| formula | symmetry | case | theory | remark | result |
|---|---|---|---|---|---|
| monoclinic IrCoGeSi | No. 4 | +1.5% uniaxial strain parallel to [100] | DFT (PBE) | doubtful | density of states within about 0.2 eV of the Fermi level 0.268 states/eV per atom |
| cubic V6GeSi | No. 200 | +2.4% uniaxial strain parallel to [001] | AM05 | - | density of states within about 0.2 eV of the Fermi level 1.335 states/eV per atom; energy relative to the unstrained cell 3.707 meV/atom; uniaxial stress, positive in tension 4.533 GPa |
| hexagonal tungsten mononitride (WN) | No. 187 | with the lattice vectors of WC | PBEsol+SOC | - | density of states within about 0.2 eV of the Fermi level 0.546 states/eV per atom; mean Fermi velocity 6.293 10⁵ m/s |
| VMnAs | P4/nmm | - | DFT (PBEsol) | - | density of states within about 0.2 eV of the Fermi level 1.134 states/eV per atom; spin polarisation near the Fermi level 0.10 %; largest spin moment on one atom 2.299 μB |
| tetragonal Cu4SbAs | No. 99 | +1% uniaxial strain parallel to [100] | DFT (PBEsol) | - | density of states within about 0.2 eV of the Fermi level 0.316 states/eV per atom; energy relative to the unstrained cell 0.554 meV/atom; uniaxial stress, positive in tension 1.131 GPa |
| orthorhombic Ag5CuSn2 | No. 25 | +1.2% uniaxial strain parallel to [100] | DFT (PBE) | - | density of states within about 0.2 eV of the Fermi level 0.280 states/eV per atom; energy relative to the unstrained cell 0.492 meV/atom; uniaxial stress, positive in tension 0.796 GPa |
| tetragonal LaMnFeGe2 | No. 119 | +3% uniaxial strain parallel to [110] | DFT (PBEsol) | - | density of states within about 0.2 eV of the Fermi level 1.160 states/eV per atom; spin polarisation near the Fermi level -7.23 %; largest spin moment on one atom 2.665 μB |
| cubic NiPtAgAl | No. 216 | - | DFT (PBEsol) | - | density of states within about 0.2 eV of the Fermi level 0.510 states/eV per atom; mean Fermi velocity 5.870 10⁵ m/s |
| orthorhombic WVO4 | No. 65 | -1% (001) biaxial strain | DFT (PBEsol) | - | density of states within about 0.2 eV of the Fermi level 0.563 states/eV per atom |
| trigonal Si3CGe2 | No. 156 | +2.25% (0001) biaxial strain | SCAN | doubtful | density of states within about 0.2 eV of the Fermi level 0.066 states/eV per atom |
| trigonal InGa3N3Sb | No. 156 | - | rev-vdW-DF2 | - | density of states within about 0.2 eV of the Fermi level 0.146 states/eV per atom |
| Mg2CeLa | Fm-3m | -0.5% biaxial strain in the (001) plane | DFT (PBEsol) | doubtful | density of states within about 0.2 eV of the Fermi level 2.595 states/eV per atom; spin polarisation near the Fermi level 58.31 % |
| B2 lithium auride | - | - | DFT (PBE) | - | density of states within about 0.2 eV of the Fermi level 0.240 states/eV per atom; elastic constant C11 57.63 GPa; elastic constant C12 58.91 GPa; elastic constant C44 39.42 GPa; shear modulus (Hill average) 11.77 GPa; Young's modulus (Hill average) 33.08 GPa |
| orthorhombic NbWMo | No. 42 | +3.6% (001) biaxial strain | DFT (PBEsol) | - | density of states within about 0.2 eV of the Fermi level 0.511 states/eV per atom; mean Fermi velocity 7.573 10⁵ m/s; energy relative to the unstrained cell 46.66 meV/atom; mean in-plane stress, positive in tension 12.25 GPa |
| monoclinic Pd3Ni5 | No. 6 | -2.4% (001) biaxial strain | AM05 | - | density of states within about 0.2 eV of the Fermi level 1.862 states/eV per atom; spin polarisation near the Fermi level -77.22 %; largest spin moment on one atom 0.744 μB |
| tetragonal ZrCuSiAs | No. 129 | -2% (001) biaxial strain | DFT (PBEsol) | - | density of states within about 0.2 eV of the Fermi level 0.187 states/eV per atom; energy relative to the unstrained cell 11.03 meV/atom; mean in-plane stress, positive in tension -5.597 GPa |